DFT results

formula; case; method; remark; result
near-interface Si dangling bond with two O and one Si back-bonds at SiO₂ on Si(111); 1.4 Å into the amorphous SiO2 from interface 1, total charge +1, reaction: Si-H + H in a bond of the channel → bare Si + H2; HSE; "one path at one site in one model; the reactants have a lower arrangement; this method missed its lab check"; "forward activation energy 1.25 eV; ΔE_rxn 0.16 eV"
near-interface N-Ga3 dangling bond for Al₂SiO₅ on GaN(0001); 1.0 Å into the GaN from interface 2, the N face, (000-1), of GaN against Al2SiO5, total charge 0, reaction: N-H → bare N + H on a nearby anion; HSE; "one path at one site in one model; not checked against measurements"; forward activation energy 1.85 eV
dangling orbital on indium coordinated by two As and one O in the vicinity of the interface that HfO₂ forms with the In-terminated (001) surface of InAs; 0.3 Å into the InAs from interface 1, the upper cation-terminated (001) face of InAs against HfO2, total charge 0, reaction: among the atoms of In• + HF, a step that breaks As-In and F-H and forms As-H; r2SCAN+rVV10; "one path at one site in one model; a more direct path may be much lower; not checked against measurements"; "forward activation energy 0.41 eV; activation energy of the reverse reaction 0.79 eV"
near-interface Si dangling bond with three Si back-bonds at HfSiO₄/Si(001); 0.6 Å into the Si from interface 1, the upper (001) face of Si against HfSiO4, total charge 0, reaction: among the atoms of Si• + HCl, a step that breaks Cl-H and forms Si-H; RPBE; "one path at one site in one model; a more direct path may be much lower; not checked against measurements"; forward activation energy 0.02 eV
threefold-coordinated Ga with a dangling bond, bonded to two As and one O, near the interface of Al₂O₃ on the cation-terminated In₀.₅Ga₀.₅As(001) surface; 0.5 Å into the In0.5Ga0.5As from interface 1, the upper cation-terminated (001) face of In0.5Ga0.5As against Al2O3, total charge 0, reaction: Ga-H + H2O → Ga-OH + H2; RPBE; "one path at one site in one model; not checked against measurements"; forward activation energy 1.08 eV
O vacancy near the interface of SiO₂ on polar GaN surfaces; 1.2 Å into the amorphous SiO2 from interface 1, the Ga face, (0001), of GaN against SiO2, total charge 0, reaction: the O vacancy + H2 → 2 H on its cations; r2SCAN+rVV10; "one path at one site in one model; more than one step, with one saddle converged; not checked against measurements"; "forward activation energy 1.62 eV; activation energy of the reverse reaction 2.46 eV"
regular Zr–O bond near the interface of orthorhombic-phase Hf₀.₅Zr₀.₅O₂(100) on amorphous SiO₂; 0.6 Å into the orthorhombic Hf0.5Zr0.5O2 from interface 1, total charge 0, reaction: Zr-O + H2O → Zr-OH + H-O; HISS; "one path at one site in one model; a route with other bond changes is lower; not checked against measurements"; "forward activation energy 0.31 eV; activation energy of the reverse reaction 0.78 eV"
a Ge dangling bond (backed by three Ge) near the interface of Al2O3 on Ge(001); 0.6 Å into the Ge from interface 2, the lower (001) face of Ge against Al2O3, total charge +1, reaction: Ge-H → bare Ge + H in a nearby bond; HISS; "one path at one site in one model; a carrier stays in the bands, so the reacting atoms have another charge; not checked against measurements"; "forward activation energy 2.36 eV; activation energy of the reverse reaction 0.85 eV; ΔE_rxn 1.52 eV"
a C dangling bond (backed by three Si, a C adatom over a second-layer C) near the interface of nitrided SiO2 on the polar faces of 4H-SiC; 0.5 Å into the amorphous SiO2 from interface 1, the Si face, (0001), of 4H-SiC against nitrided SiO2, total charge -1, reaction: C-H + H in a bond of the channel → bare C + H2; HSE; "one path at one site in one model; the bonds that change differ from those named; a lower spin state wasn't relaxed; this method missed its lab check"; "forward activation energy 4.42 eV; activation energy of the reverse reaction 0.83 eV; ΔE_rxn 3.59 eV"
ordinary bond between two Ge atoms near the GeO₂/Ge(001) boundary in model 2; 0.0 Å into the Ge from interface 1, total charge 0, reaction: Ge-Ge + H2 → Ge-H + H-Ge; HISS; "one path at one site in one model; not checked against measurements"; "forward activation energy 2.44 eV; activation energy of the reverse reaction 1.92 eV; ΔE_rxn 0.52 eV"
Si dangling bond with two Si and one O back bonds near the Si(001)/Al₂O₃ interface; 0.6 Å into the Si from interface 1, the upper (001) face of Si against Al2O3, total charge 0, reaction: Si-H → bare Si + H on a nearby anion; HSE; "one path at one site in one model; this method missed its lab check"; forward activation energy 1.97 eV
O vacancy in the vicinity of the a-SiO₂/a-Y₂O₃ interface; 0.7 Å into the amorphous Y2O3 from interface 1, total charge 0, reaction: the O vacancy + H2 → 2 H on its cations; HSE; "one path at one site in one model; the H2 is bound to the site; not checked against measurements"; "forward activation energy 0.06 eV; activation energy of the reverse reaction 1.34 eV; ΔE_rxn -1.28 eV"
Si₀.₇₅Ge₀.₂₅(001)/SiO₂ interface with Si₀.₇₅Ge₀.₂₅ pseudomorphically strained to Si; Si dangling bond (backed by two Si and one Ge, a model of the Pb1 centre) near the interface, 1.0 Å into the Si0.75Ge0.25 from interface 1, total charge 0, reaction: Si• + NH3 → Si-NH2 + H; r²SCAN; "one path at one site in one model; the bonds that change differ from those named; the released atom ends up bonded, not free; not checked against measurements"; forward activation energy 1.69 eV
normal Al-O bond near the interface of a-Al₂O₃ on a WSe₂ monolayer; 1.8 Å into the amorphous Al2O3 from interface 1, total charge 0, reaction: among the atoms of Al-O + H2, a step that breaks Al-O and H-H and forms Al-H, Al-O and O-H; HSE06+D3(BJ); "one path at one site in one model; a more direct path may be much lower; an end point may not be fully relaxed; not checked against measurements"; forward activation energy 1.31 eV
near-interface Ge dangling bond with three Ge back-bonds at HfO₂/Ge(001); 0.6 Å into the Ge from interface 1, the upper (001) face of Ge against HfO2, total charge 0, reaction: Ge-H → bare Ge + H in a nearby bond; RPBE; "one path at one site in one model; a route with other bond changes is lower; not checked against measurements"; "forward activation energy 1.49 eV; activation energy of the reverse reaction 0.57 eV"
regular As-As bond near the Al₂O₃/As-terminated GaAs(001) interface; 1.5 Å into the GaAs from interface 2, the lower As-terminated (001) face of GaAs against Al2O3, total charge 0, reaction: among the atoms of As-As + H2, a step that breaks As-As, As-H, As-H, O-Al and Al-H and forms As-H, As-H and As-H; RPBE; "one path at one site in one model; a more direct path may be much lower; more than one step, with one saddle converged; not checked against measurements"; "forward activation energy 0.80 eV; activation energy of the reverse reaction 1.06 eV"
In dangling-bond defect (2 As + 2 O backbonds) at the Al₂O₃/InAs(001) interface with In termination; 1.0 Å into the InAs from interface 1, the upper cation-terminated (001) face of InAs against Al2O3, total charge 0, reaction: In-H → bare In + H in a nearby bond; HISS; "one path at one site in one model; the bonds that change differ from those named; an end point may not be fully relaxed; more than one step, with one saddle converged; the path dips below its start; HSE06 and r2SCAN have different tops; not checked against measurements"; forward activation energy 1.42 eV
near-interfacial O vacancy in the am-Al₂O₃/ZnO(11-20) heterostructure; 5.5 Å into the ZnO from interface 1, total charge 0, reaction: the O vacancy + H2 → 2 H on its cations; r2SCAN+rVV10; "one path at one site in one model; not checked against measurements"; "forward activation energy 0.45 eV; activation energy of the reverse reaction 1.49 eV; ΔE_rxn -1.04 eV"
an N vacancy near the interface of pseudomorphic Al0.25Ga0.75N on GaN(0001); 3.5 Å into the Al0.25Ga0.75N from interface 1, the Ga face, (0001), of GaN against Al0.25Ga0.75N, total charge +2, reaction: H in the N vacancy → the vacancy + H on a nearby anion; HISS; "one path at one site in one model; not checked against measurements"; "forward activation energy 2.53 eV; activation energy of the reverse reaction 1.00 eV; ΔE_rxn 1.53 eV"
an O vacancy near the interface of amorphous La2O3 on amorphous SiO2; 1.2 Å into the amorphous SiO2 from interface 1, total charge 0, reaction: Si-Si + HF → Si-F + H-Si; RPBE; "one path at one site in one model; may include a change elsewhere in the stack; not checked against measurements"; forward activation energy 1.43 eV
normal Si-N bond in the near-interface region of the Si₂N₂O/Si(001) stack; 2.2 Å into the amorphous Si2N2O from interface 1, total charge 0, reaction: Si-N + H2 → Si-H + H-N; HSE; "one path at one site in one model; the top is that of the reactants' approach, before the bond breaks; not checked against measurements"; "forward activation energy 0.89 eV; activation energy of the reverse reaction 1.77 eV"
an In dangling bond (backed by two P and one O) near the interface of Al2O3 on In-terminated InP(001); 0.4 Å into the InP from interface 2, the lower cation-terminated (001) face of InP against Al2O3, total charge +1, reaction: In-H + H in a bond of the channel → bare In + H2; HSE; "one path at one site in one model; the bonds that change differ from those named; the reactants have a lower arrangement; not checked against measurements"; forward activation energy 0.70 eV
normal Si-O bond in the near-interface region of the Si₄O₅N₂/Si(001) stack; 1.4 Å into the amorphous Si4O5N2 from interface 1, total charge 0, reaction: among the atoms of Si-O + H2O, a step that breaks O-H and forms Si-O and O-H; r²SCAN; "one path at one site in one model; a more direct path may be much lower; not checked against measurements"; "forward activation energy 1.94 eV; activation energy of the reverse reaction 1.02 eV"
V_O near the SiO₂/Si₀.₅Ge₀.₅(001) interface, Si₀.₅Ge₀.₅ strained to Si; 2.0 Å into the amorphous SiO2 from interface 1, total charge 0, reaction: Si-Si + HF → Si-F + H-Si; HSE; "one path at one site in one model; an end point may not be fully relaxed; the climb out of an intermediate well exceeds this barrier; more than one step, with one saddle converged; not checked against measurements"; forward activation energy 1.16 eV
regular Si-O bond near the a-Al₂O₃/a-SiO₂ interface; 0.4 Å into the amorphous Al2O3 from interface 1, total charge 0, reaction: among the atoms of Si-O + a free H atom, a step that breaks Al-O, Al-O and Al-O and forms Al-O and O-H; r2SCAN+rVV10; "one path at one site in one model; a more direct path may be much lower; not checked against measurements"; "forward activation energy 1.63 eV; activation energy of the reverse reaction 0.39 eV"
O dangling bond (backed by two Hf) near the interface of amorphous HfO₂ on monolayer MoS₂; 1.2 Å into the amorphous HfO2 from interface 1, total charge 0, reaction: O-H → bare O + H on a nearby anion; r2SCAN+rVV10; "one path at one site in one model; not checked against measurements"; forward activation energy 0.80 eV